Computed values

According to GLLB-SC, Cs2GeF6 (caesium hexafluorogermanate) (space group #225) has an electron band mass of 0.90 m_0.

According to DFT (LDA), Zr2Sn3S10 (space group #164) has an electron band mass of 0.60 m_0.